Calculated properties

At the HSEsol level, SrTl<sub>2</sub>O<sub>2</sub> in R-3m, no. 166 shows a calculated minimum direct band gap of 2.497 eV.